We ran ωB97M-V//ωB97X-D3(BJ) on the gas-phase reaction Mo(MeCp)(CO)2(NO) + SiH(OSiH3)3 → MoH(CO)2(NO) + Si(OSiH3)3(cyclo[C(CH3)CHCHCHCH]) (second reactant: a molecular model of a hydride; surface modeled: silica) (remark: not checked against measurements) and found that its enthalpy change of the reaction at 298 K is 290.3 kJ/mol, its ΔG_r at 1 bar and 100 °C is 282.6 kJ/mol, its ΔG_r at 1 bar and 200 °C is 280.0 kJ/mol, its ΔG_r at 1 bar and 300 °C is 277.1 kJ/mol and its ΔG_r at 1 bar and 400 °C is 274.1 kJ/mol.

When C2H6 on the (100) surface of rhodium is calculated with rev-vdW-DF2 (remark: this method missed its lab check), the adsorption energy ΔE_ads (exothermic negative) is -0.31 eV and the formation energy with CH4(g) and H2(g) as reference states is 0.40 eV.

When thermal ALD of CuAl2 on Al/Cu-terminated θ-CuAl2(101) from Cu(acac)2, then AlH(CH3)2 (doses: 10 Pa for 2 s then 100 Pa for 10 s, with 5 s purges, acac: acetylacetonate) is calculated with a mean-field microkinetic model on optB88-vdW//rev-vdW-DF2 (worse than guessing on published processes) (remark: this model missed its lab check; growth from the precursor alone may be false; the precursor already loosens a ligand as it lands; the model has no sink for the precursor's carbon, so any that stays limits growth; saturation is unsure, as dense layers rebuild the surface; the cycles deposit an excess of the co-reactant's metal, with solid Al2O3 favoured; the co-reactant alone keeps depositing its own metal; not yet steady), the net areal density of Al atoms added per cycle at 200 °C is 52 atoms/nm² and the net areal density of Cu atoms added per cycle at 200 °C is 0.013 atoms/nm².

When Nb lattice sites left vacant at random in triniobium aluminide [Pm-3n, no. 223] (mean over directions with stationary atoms, defect-to-lattice-site ratio 6.2:100, or 8% of the niobium positions) is calculated with r²SCAN + Kubo-Greenwood on PBEsol geometries, the residual resistivity ρ_0 is 81.6 micro-ohm cm and the residual electrical resistivity normalized by defect concentration is 13 μΩ cm per % of sites.

When the surface step with line direction [010] on the (100) plane of nickel [Fm-3m, no. 225] (mean for Ni atoms coordinated by 8 atoms within 2.94 Å, non-reconstructed (401) vicinal with single-height steps separating terraces of width 6.9 Å) is calculated with PBEsol, the outward displacement from the bulk position normal to the vicinal surface is -0.06 angstrom, the average bond length change relative to bulk is -1.3 %, the centre of the occupied d band (ε_d − E_F) is -1.73 eV and the atomic magnetic moment is 0.73 μ_B.

When the recoil ejection of Cl from the surface of initially bare Al(110), then modified (added Cl: 1.1 per nm²) (kick along the outward normal to the Cl atom, which has 1 Cl-Al bond to the surface and is outermost, 0.90 nm² cell at 0 K) is calculated with RPBE on r²SCAN geometries (remark: the same calculation in r2SCAN missed its lab check on differences between elements' cohesive energies), the energy to remove a neutral Cl atom to infinity without relaxation is 3.54 eV.

We ran r2SCAN on an O atom (bonded to 2 In and 2 Zn; 2.96 Å from the defect) at interstitial H (charge +1; as a hydroxyl; nearest metals Zn at 2.4 Å, Ga at 2.4 Å, Zn at 2.6 Å, In at 2.7 Å and Ga at 2.8 Å) in amorphous oxide with a metal composition of In:Ga:Zn = 1:1:4 (remark: such values missed their lab check; a learned potential made the glass; includes a lasting rearrangement of the glass) and found that its ¹⁷O quadrupole coupling constant (C_Q) is 2.10 MHz and its EFG asymmetry parameter η is 0.43.

We ran r2SCAN on a Ga atom (bonded to 5 O; 3.90 Å from the defect) at an O vacancy holding two H (charge 0; as two H on metals; the missing O was bonded to 3 Ga; nearest metals Ga at 1.9 Å, Ga at 2.0 Å, Ga at 2.1 Å, Ga at 3.7 Å and Ga at 3.9 Å) in amorphous oxide of In and Ga in the atomic ratio 1:5 (remark: such values missed their lab check; a learned potential made the glass) and found that its C_Q(⁷¹Ga) is -25.5 MHz and its EFG asymmetry parameter η is 0.55.

When Rh_Ga in beta-gallium oxide [C2/m, no. 12] (octahedral Ga position, charge q = 0, isotropic average) is calculated with HSE06 (partly with r²SCAN force constants) + T-matrix and Boltzmann transport (remark: the same calculation in r2SCAN missed its lab check), the defect density threshold for 10% suppression of κ_ph at T = 300 K is 4e+20 cm⁻³.

When Hg_Si in 4H-silicon carbide (polytype: 4H, charge: 0, electron spin: 1, site: hexagonal Si, symmetry: ~Cs) is calculated with r²SCAN on HSE06 geometries, the integrated spin density summed over all C sites is 1.70 electrons, the integrated spin density summed over all Hg sites is 0.20 electrons and the integrated spin density summed over all Si sites is 0.10 electrons.

We ran r2SCAN on Mg on Zn's site next to a vacancy of Zn in InGaZnO4 [P2/m] (with its cations ordered, net spin 1 μB at charge +1 and 0 μB at charge 0) (remark: one charge is never the lowest (negative U); the spin is unsure; such energies were too low in their lab check) and found that its vertical luminescence energy for conduction-band electron capture, initial defect charge +1 is 0.17 eV and its vertical hole photoionization energy of the defect in charge state +1 is 1.62 eV.

When a single Os adatom on graphene is calculated with transition-state theory on rev-vdW-DF2 (remark: the same calculation in r2SCAN+rVV10 missed its lab check on barriers; the prefactor is assumed, and may be tenfold off), the rate constant k_hop(25 °C) per path, easiest direction is 560000 s⁻¹, the rate constant k_hop(100 °C) per path, easiest direction is 1.8e+07 s⁻¹, the rate constant k_hop(250 °C) per path, easiest direction is 1e+09 s⁻¹ and the rate constant k_hop(400 °C) per path, easiest direction is 1.1e+10 s⁻¹.

When interstitial Ni in GaAlSb2 [P-4m2] (an ordered alloy) is calculated with DD-RSH-CAM, the closest nickel–aluminum distance, charge state +1 is 2.60 angstrom and the closest nickel–gallium distance, charge state 0 is 2.56 angstrom.

We ran r2SCAN on an O atom (bonded to 2 Ga; to 1 In and 2 Ga without the defect; 3.69 Å from the defect) at an O vacancy holding one H (charge +1; as H on metal; the missing O was bonded to 2 In and 1 Ga; nearest metals Ga at 1.9 Å, In at 2.7 Å, Ga at 3.0 Å, Ga at 3.2 Å and In at 3.2 Å) in amorphous oxide of In and Ga in the atomic ratio 1:2 (remark: such values missed their lab check; a learned potential made the glass) and found that its ¹⁷O quadrupole coupling constant (C_Q) is 4.19 MHz and its EFG asymmetry parameter η is 0.80.

When a Cl atom (bonded to 2 Zn of the surface) of reacted Cl2 (split into Cl (on Zn) and Cl (on O and Zn)) on hydroxylated w-ZnO(0001) with a bridging OH coverage of 5.6 nm⁻² (coverage 0.92 × 10¹⁴ cm⁻²) is calculated with PBEsol ΔSCF on r²SCAN+rVV10 geometries (remark: its lab check passed, but had no case like this; the slab has an unscreened polarization field; the slab's own field lowers the top's lines by roughly 0.2 eV against the substrate's; other products may be lower), the Cl 2p3/2 binding energy (referenced to the vacuum level of the adsorbate-free surface, calibrated to one measured line) is 201.54 eV.

When gaseous GaMe2(PH3) (name: dimethyl(phosphine)gallium) is calculated with G0W0@ωB97X-D3(BJ)//ωB97X-D3(BJ) (remark: not checked against measurements), the binding energy of occupied level 13, counted from the highest, with levels of like energy grouped is 21.8 eV and the binding energy of occupied level 14, counted from the highest, with levels of like energy grouped is 24.7 eV.